Simulation summary

MACE-MPA-0 (machine-learned potential) run on Pt3TiSiGe (P-6m2, no. 187) (remark: without LO-TO splitting) finished: highest zone-center phonon = 240 cm⁻¹
PET-OMat-S (machine-learned potential) run on HgAg2Br2I2 (P1, no. 1) (remark: without LO-TO splitting) finished: highest zone-center phonon = 132 cm⁻¹
PBEsol run on Ta3NaCs2O9 (P-3m1, no. 164) (remark: without LO-TO splitting) finished: highest zone-center phonon = 833 cm⁻¹
PET-OMat-S (machine-learned potential) run on Ni2Pt5Si2Ge2 (P3m1, no. 156) (remark: without LO-TO splitting) finished: highest zone-center phonon = 364 cm⁻¹
PBEsol run on SnNiMn2 (P4/mmm, no. 123) (remark: without LO-TO splitting) finished: highest zone-center phonon = 273 cm⁻¹
r2SCAN run on hafnium silicon selenide (P4/nmm, no. 129) (remark: without LO-TO splitting) finished: highest zone-center phonon = 339 cm⁻¹
PBEsol run on Au2SiSe3 (Cc, no. 9) (remark: without LO-TO splitting) finished: highest zone-center phonon = 433 cm⁻¹
GFN1-xTB (tight binding) run on In3BP4 (Amm2, no. 38) (remark: without LO-TO splitting) finished: highest zone-center phonon = 528 cm⁻¹
MACE-MPA-0 (machine-learned potential) run on Ba3CaIr2O8 (P-3m1) (remark: without LO-TO splitting) finished: highest zone-center phonon = 746 cm⁻¹
PBEsol run on NiZn7Pt (Fmm2, no. 42) (remark: without LO-TO splitting) finished: highest zone-center phonon = 207 cm⁻¹
rVV10 run on C2H6Cl2SO (P21, no. 4) (remark: without LO-TO splitting) finished: highest zone-center phonon = 3091 cm⁻¹
PBEsol run on AgYS2 (C2/m, no. 12) (remark: without LO-TO splitting) finished: highest zone-center phonon = 316 cm⁻¹
PBEsol run on ordered Mg0.5Cd0.5S (P3m1, no. 156), in the MgZnS2 lattice (remark: without LO-TO splitting) finished: highest zone-center phonon = 412 cm⁻¹
HSE12s run on AlAgRhTi (I-4m2, no. 119) (remark: without LO-TO splitting) finished: highest zone-center phonon = 320 cm⁻¹
MACE-MPA-0+D3(BJ) (machine-learned potential) run on GaYN2 (P-3m1) (remark: without LO-TO splitting) finished: highest zone-center phonon = 585 cm⁻¹
PET-OMAD-S (machine-learned potential) run on ScLaLi6 (P4/mmm, no. 123) (remark: doubtful: it relaxed to a cell whose proportions differ from the given one's by over 8%; without LO-TO splitting) finished: highest zone-center phonon = 321 cm⁻¹
MACE-MPA-0 (machine-learned potential) run on Mn3MoSe4 (P-43m, no. 215) (remark: without LO-TO splitting) finished: highest zone-center phonon = 220 cm⁻¹
PET-OMat-S (machine-learned potential) run on CaLaGaGe (Amm2) (remark: without LO-TO splitting) finished: highest zone-center phonon = 189 cm⁻¹
MACE-MPA-0 (machine-learned potential) run on PdTa4 (Fmmm, no. 69) (remark: without LO-TO splitting) finished: highest zone-center phonon = 140 cm⁻¹
PET-OMat-S+D3(BJ) (machine-learned potential) run on HfAg2TeO6 (Fm-3m, no. 225) (remark: without LO-TO splitting) finished: highest zone-center phonon = 873 cm⁻¹
EAM (force field) run on Ni2Pt5Co2Fe (P2/m, no. 10) (remark: without LO-TO splitting) finished: highest zone-center phonon = 244 cm⁻¹
PET-OMat-S (machine-learned potential) run on MnLaSb2 (P4/nmm, no. 129) (remark: without LO-TO splitting) finished: highest zone-center phonon = 182 cm⁻¹
MACE-MPA-0 (machine-learned potential) run on potarite (HgPd) (P4/mmm, no. 123), applied [100]–[001] shear of +1.5% (remark: without LO-TO splitting) finished: highest zone-center phonon = 142 cm⁻¹
PET-OMat-S (machine-learned potential) run on CuLa2Ba (R-3m, no. 166) (remark: doubtful: it relaxed to a cell whose proportions differ from the given one's by over 8%; without LO-TO splitting) finished: highest zone-center phonon = 128 cm⁻¹